Computed values

Crystal, Symmetry, Case, Functional, Remark, Result
TiZn2Si, P4/mmm, -, PBEsol+DMFT, -, long-time d-shell moment in the paramagnet (maximum over sites) 0.118 Bohr magnetons; largest instantaneous d-electron local moment 1.694 Bohr magnetons; ratio of the quasiparticle effective mass to the band mass 1.143
HfPdCuIn, F-43m, +4.5% biaxial strain in the (110) plane, HSE03, without LO-TO splitting, highest Γ-point phonon frequency 167 cm-1